Calculations on Sr<sub>2</sub>In<sub>7</sub>Ga (P-4m2, #115) with r2SCAN meta-GGA yield an occupation n_4p per Ga atom of 2.1 and an E<sub>F</sub>-referenced center of mass of the occupied Ga 4p partial DOS of -3.07 eV.
Calculations on Sc4SbTeSe2 (P2/m) with r2SCAN meta-GGA yield an occupation n_3d per Sc atom of 1.9, an E<sub>F</sub>-referenced center of mass of the occupied Sc 3d partial DOS of -2.93 eV, an occupation n_5s per Sb atom of 1.6, an E<sub>F</sub>-referenced center of mass of the occupied Sb 5s partial DOS of -10.06 eV, an occupation n_5p per Sb atom of 4.0 and an E<sub>F</sub>-referenced center of mass of the occupied Sb 5p partial DOS of -3.03 eV.
Calculations on K<sub>2</sub>BiNpO<sub>6</sub> (Fm-3m, #225) with r2SCAN meta-GGA yield an occupation n_3p per K atom of 6.0, a barycentre of the filled part of the K 3p band referenced to the valence band edge E<sub>v</sub> of -12.49 eV, an occupation n_6s per Bi atom of 1.7, a barycentre of the filled part of the Bi 6s band referenced to the valence band edge E<sub>v</sub> of -8.06 eV, an occupation n_6p per Bi atom of 1.2 and a barycentre of the filled part of the Bi 6p band referenced to the valence band edge E<sub>v</sub> of -4.09 eV.
Calculations on C15H20O3 (P21) with r2SCAN+rVV10 yield an occupation n_2p per C atom of 2.8, a barycentre of the filled part of the C 2p band referenced to the valence band edge E<sub>v</sub> of -5.47 eV, an occupation n_1s per H atom of 0.7, a barycentre of the filled part of the H 1s band referenced to the valence band edge E<sub>v</sub> of -5.54 eV, an occupation n_2p per O atom of 4.3 and a barycentre of the filled part of the O 2p band referenced to the valence band edge E<sub>v</sub> of -4.96 eV.
With r2SCAN meta-GGA, we obtain for Fe4CoSi (P4/mmm) an occupation n_3d per Fe atom of 6.8, an E<sub>F</sub>-referenced center of mass of the occupied Fe 3d partial DOS of -2.53 eV, an occupation n_3d per Co atom of 7.8, an E<sub>F</sub>-referenced center of mass of the occupied Co 3d partial DOS of -2.59 eV, an occupation n_3p per Si atom of 3.1 and an E<sub>F</sub>-referenced center of mass of the occupied Si 3p partial DOS of -4.88 eV.
With r2SCAN meta-GGA, we obtain for La2Au4InGe3 (P-4m2) an occupation n_4p per Ge atom of 3.0 and an E<sub>F</sub>-referenced center of mass of the occupied Ge 4p partial DOS of -3.42 eV.
Calculations on C<sub>12</sub>H<sub>12</sub>N<sub>2</sub>O<sub>2</sub>S<sub>2</sub>Zn (Fdd2, #43) with r2SCAN+rVV10 yield an occupation n_2p per C atom of 2.7, a barycentre of the filled part of the C 2p band referenced to the valence band edge E<sub>v</sub> of -6.01 eV, an occupation n_2p per O atom of 4.8, a barycentre of the filled part of the O 2p band referenced to the valence band edge E<sub>v</sub> of -4.07 eV, an occupation n_3p per S atom of 4.5 and a barycentre of the filled part of the S 3p band referenced to the valence band edge E<sub>v</sub> of -2.80 eV.
Calculations on CsCaPS<sub>4</sub> (P2<sub>1</sub>/m, #11) with r2SCAN+rVV10 yield an occupation n_5p per Cs atom of 6.0, a barycentre of the filled part of the Cs 5p band referenced to the valence band edge E<sub>v</sub> of -7.49 eV, an occupation n_3p per P atom of 2.8, an occupation n_3p per S atom of 4.8 and a barycentre of the filled part of the S 3p band referenced to the valence band edge E<sub>v</sub> of -1.91 eV.
Calculations on ThFe<sub>2</sub>Ge<sub>2</sub> (I4/mmm, #139) with r2SCAN meta-GGA yield an occupation n_4s per Ge atom of 1.3, an E<sub>F</sub>-referenced center of mass of the occupied Ge 4s partial DOS of -9.42 eV, an occupation n_4p per Ge atom of 3.1 and an E<sub>F</sub>-referenced center of mass of the occupied Ge 4p partial DOS of -3.47 eV.
With r2SCAN meta-GGA, we obtain for KOs(PO4)2 (R-3) an occupation n_3p per K atom of 6.0, a barycentre of the filled part of the K 3p band referenced to the valence band edge E<sub>v</sub> of -11.59 eV, an occupation n_5d per Os atom of 5.3, a barycentre of the filled part of the Os 5d band referenced to the valence band edge E<sub>v</sub> of -4.60 eV, an occupation n_3p per P atom of 1.1 and a barycentre of the filled part of the P 3p band referenced to the valence band edge E<sub>v</sub> of -6.01 eV.
With r2SCAN+rVV10, we obtain for C<sub>12</sub>H<sub>14</sub>Cl<sub>2</sub>Te (P-1, #2) an occupation n_3p per Cl atom of 5.5 and a barycentre of the filled part of the Cl 3p band referenced to the valence band edge E<sub>v</sub> of -1.77 eV.
With r2SCAN+U, we obtain for Rb<sub>2</sub>PuO<sub>4</sub> (I4/mmm, #139) an occupation n_2p per O atom of 4.7 and a barycentre of the filled part of the O 2p band referenced to the valence band edge E<sub>v</sub> of -2.56 eV.
With r2SCAN meta-GGA, we obtain for LaCu<sub>2</sub>Sn<sub>2</sub> (P2<sub>1</sub>/m, #11) an occupation n_5d per La atom of 2.3, an E<sub>F</sub>-referenced center of mass of the occupied La 5d partial DOS of -2.28 eV, an occupation n_4f per La atom of 0.2, an E<sub>F</sub>-referenced center of mass of the occupied La 4f partial DOS of -1.59 eV, an occupation n_3d per Cu atom of 9.7 and an E<sub>F</sub>-referenced center of mass of the occupied Cu 3d partial DOS of -3.29 eV.
Calculations on La<sub>3</sub>Ge<sub>2</sub>S<sub>8</sub>Cl (C2/c, #15) with r2SCAN meta-GGA yield an occupation n_3p per S atom of 4.6, a barycentre of the filled part of the S 3p band referenced to the valence band edge E<sub>v</sub> of -1.96 eV, an occupation n_3p per Cl atom of 5.5 and a barycentre of the filled part of the Cl 3p band referenced to the valence band edge E<sub>v</sub> of -2.00 eV.
Calculations on KInAl2Cl8 (R-3) with r2SCAN+rVV10 yield an occupation n_3p per K atom of 6.0, a barycentre of the filled part of the K 3p band referenced to the valence band edge E<sub>v</sub> of -12.07 eV, an occupation n_5s per In atom of 2.0, a barycentre of the filled part of the In 5s band referenced to the valence band edge E<sub>v</sub> of -1.35 eV, an occupation n_5p per In atom of 0.6 and an occupation n_3p per Al atom of 1.5.
Calculations on Ca3B2N4 (C2/m) with r2SCAN meta-GGA yield an occupation n_2p per B atom of 1.5, a barycentre of the filled part of the B 2p band referenced to the valence band edge E<sub>v</sub> of -3.13 eV, an occupation n_2p per N atom of 4.5 and a barycentre of the filled part of the N 2p band referenced to the valence band edge E<sub>v</sub> of -2.39 eV.
Calculations on Zn<sub>3</sub>Ga<sub>2</sub>Sn (C2/m, #12) with r2SCAN meta-GGA yield an occupation n_5s per Sn atom of 1.5, an E<sub>F</sub>-referenced center of mass of the occupied Sn 5s partial DOS of -6.67 eV, an occupation n_5p per Sn atom of 2.2 and an E<sub>F</sub>-referenced center of mass of the occupied Sn 5p partial DOS of -3.46 eV.
With r2SCAN meta-GGA, we obtain for K2LiSbO4 (I-4) an occupation n_3p per K atom of 6.0, a barycentre of the filled part of the K 3p band referenced to the valence band edge E<sub>v</sub> of -11.40 eV, an occupation n_5s per Sb atom of 0.7, a barycentre of the filled part of the Sb 5s band referenced to the valence band edge E<sub>v</sub> of -6.10 eV, an occupation n_5p per Sb atom of 1.2 and a barycentre of the filled part of the Sb 5p band referenced to the valence band edge E<sub>v</sub> of -2.75 eV.
Calculations on BaPd5P2 (Immm) with r2SCAN meta-GGA yield an occupation n_5p per Ba atom of 6.0, an E<sub>F</sub>-referenced center of mass of the occupied Ba 5p partial DOS of -13.43 eV, an occupation n_4d per Pd atom of 9.3, an E<sub>F</sub>-referenced center of mass of the occupied Pd 4d partial DOS of -3.17 eV, an occupation n_3p per P atom of 3.7 and an E<sub>F</sub>-referenced center of mass of the occupied P 3p partial DOS of -4.51 eV.
With r2SCAN meta-GGA, we obtain for La<sub>6</sub>Co<sub>2</sub>Ge (Immm, #71) an occupation n_5d per La atom of 2.3, an E<sub>F</sub>-referenced center of mass of the occupied La 5d partial DOS of -1.55 eV, an occupation n_4f per La atom of 0.2, an E<sub>F</sub>-referenced center of mass of the occupied La 4f partial DOS of -1.29 eV, an occupation n_3d per Co atom of 7.9 and an E<sub>F</sub>-referenced center of mass of the occupied Co 3d partial DOS of -1.65 eV.
Calculations on Hf<sub>3</sub>Mo<sub>3</sub>AsP<sub>2</sub> (P-62m, #189) with r2SCAN meta-GGA yield an occupation n_5d per Hf atom of 3.1, an E<sub>F</sub>-referenced center of mass of the occupied Hf 5d partial DOS of -2.80 eV, an occupation n_4d per Mo atom of 5.5, an E<sub>F</sub>-referenced center of mass of the occupied Mo 4d partial DOS of -2.16 eV, an occupation n_4s per As atom of 1.3 and an E<sub>F</sub>-referenced center of mass of the occupied As 4s partial DOS of -12.69 eV.
With r2SCAN+rVV10, we obtain for C24H14N2 (P21) an occupation n_2p per C atom of 2.8, a barycentre of the filled part of the C 2p band referenced to the valence band edge E<sub>v</sub> of -4.56 eV, an occupation n_1s per H atom of 0.7, a barycentre of the filled part of the H 1s band referenced to the valence band edge E<sub>v</sub> of -5.95 eV, an occupation n_2p per N atom of 3.5 and a barycentre of the filled part of the N 2p band referenced to the valence band edge E<sub>v</sub> of -3.75 eV.
Calculations on Hf<sub>4</sub>Ru<sub>12</sub>C<sub>3</sub> (P4/mmm, #123) with r2SCAN meta-GGA yield an occupation n_5d per Hf atom of 2.8, an E<sub>F</sub>-referenced center of mass of the occupied Hf 5d partial DOS of -2.70 eV, an occupation n_4d per Ru atom of 7.1, an E<sub>F</sub>-referenced center of mass of the occupied Ru 4d partial DOS of -2.64 eV, an occupation n_2p per C atom of 3.1 and an E<sub>F</sub>-referenced center of mass of the occupied C 2p partial DOS of -5.80 eV.
Calculations on Er<sub>2</sub>CoGe<sub>2</sub> (C2/m, #12) with r2SCAN meta-GGA yield an occupation n_5d per Er atom of 2.2, an E<sub>F</sub>-referenced center of mass of the occupied Er 5d partial DOS of -2.54 eV, an occupation n_3d per Co atom of 7.9, an E<sub>F</sub>-referenced center of mass of the occupied Co 3d partial DOS of -1.62 eV, an occupation n_4s per Ge atom of 1.3 and an E<sub>F</sub>-referenced center of mass of the occupied Ge 4s partial DOS of -8.96 eV.